DFT results

bixbyite Sc2O3, Ge atom occupying a Sc lattice site (Ge_Sc), at the 8a Wyckoff position, CN = 6 (O), d_avg = 2.12 Å, Δμ_i = 0 for all exchanged species, referenced to the pure elements
functional: rev-vdW-DF2 with HSE06 band edges
remark: not checked against measurements
formation energy for E_F in the middle of the band gap: 5.64 eV
energetically most favorable charge state, Fermi level halfway between VBM and CBM: 1 e

alpha-As2Se3, Si atom occupying an As lattice site (Si_As), at the 4e position coordinated by 3 Se atoms, mean bond length 2.42 Å, using elemental reservoirs
functional: HSE06
remark: not checked against measurements
formation energy for E_F in the middle of the band gap: 0.13 eV
energetically most favorable charge state, Fermi level halfway between VBM and CBM: 1 e
charge-state +1 formation energy (E_F at the VB maximum): -0.90 eV
charge-state -1 formation energy (E_F at the VB maximum): 1.62 eV

zinc-blende InP (F-43m), interstitial B, in the growth that favours it most, with chemical potentials relative to the elements of -0.28 eV for B
functional: r²SCAN+rVV10 with HSE06 band edges
remark: a lower state may be missing; not checked against measurements
formation energy for E_F in the middle of the band gap: 3.63 eV

BN (F-43m), Al on B's site, with the pure elements as reservoirs
functional: r²SCAN with HSE06 band edges
remark: not checked against measurements
formation energy for E_F in the middle of the band gap: 2.34 eV
energetically most favorable charge state, Fermi level halfway between VBM and CBM: 0.00 e

tetragonal MgF2, Cu interstitial (Cu_i), each chemical potential set to the energy per atom of the pure element
functional: rev-vdW-DF2 with HSE06 band edges
remark: a lower state may be missing; not checked against measurements
formation energy for E_F in the middle of the band gap: 3.38 eV
energetically most favorable charge state, Fermi level halfway between VBM and CBM: 1 e

molybdenite (MoS2) (P63/mmc), In atom occupying a Mo lattice site (In_Mo), each chemical potential set to the energy per atom of the pure element
functional: r²SCAN+rVV10 with HSE06 band edges
remark: a lower state may be missing; not checked against measurements
formation energy for E_F in the middle of the band gap: 4.89 eV
energetically most favorable charge state, Fermi level halfway between VBM and CBM: -1 e

YAl3N4 (Cm), Mo on Al's site, an ordered alloy, on the 2a site with 4 N neighbours at a mean 1.95 Å, with the pure elements as reservoirs
functional: r²SCAN with HSE06 band edges
remark: not checked against measurements
formation energy for E_F in the middle of the band gap: 2.55 eV
energetically most favorable charge state, Fermi level halfway between VBM and CBM: 2 e

2H-MoTe2 (P63/mmc), Nb on Mo's site, with the pure elements as reservoirs
functional: HSE06
remark: a hybrid suits this metal reservoir poorly; not checked against measurements
formation energy for E_F in the middle of the band gap: -1.05 eV
energetically most favorable charge state, Fermi level halfway between VBM and CBM: -1 e
charge-state 0 formation energy (E_F at the VB maximum): -0.63 eV
charge-state -1 formation energy (E_F at the VB maximum): -0.44 eV

c-BAs, Sn atom occupying an As lattice site (Sn_As), each chemical potential set to the energy per atom of the pure element
functional: r²SCAN with HSE06 band edges
remark: not checked against measurements
formation energy for E_F in the middle of the band gap: 2.05 eV
energetically most favorable charge state, Fermi level halfway between VBM and CBM: -1 e

rutile SnO2, Au atom occupying a Sn lattice site (Au_Sn), each chemical potential set to the energy per atom of the pure element
functional: r²SCAN with HSE06 band edges
remark: not checked against measurements
formation energy for E_F in the middle of the band gap: 6.06 eV
energetically most favorable charge state, Fermi level halfway between VBM and CBM: 1 e

normal spinel MgAl2O4, Cu atom occupying a Mg lattice site (Cu_Mg), each chemical potential set to the energy per atom of the pure element
functional: HSE06
remark: not checked against measurements
formation energy for E_F in the middle of the band gap: 4.72 eV
energetically most favorable charge state, Fermi level halfway between VBM and CBM: 0.00 e
charge-state +1 formation energy (E_F at the VB maximum): 3.77 eV
charge-state 0 formation energy (E_F at the VB maximum): 4.72 eV
charge-state -1 formation energy (E_F at the VB maximum): 8.83 eV

anatase TiO2, C atom occupying an O lattice site (C_O), each chemical potential set to the energy per atom of the pure element
functional: HSE06
remark: an unsure finite-size correction; not checked against measurements
formation energy for E_F in the middle of the band gap: -1.34 eV
energetically most favorable charge state, Fermi level halfway between VBM and CBM: 6 e
charge-state +6 formation energy (E_F at the VB maximum): -12.39 eV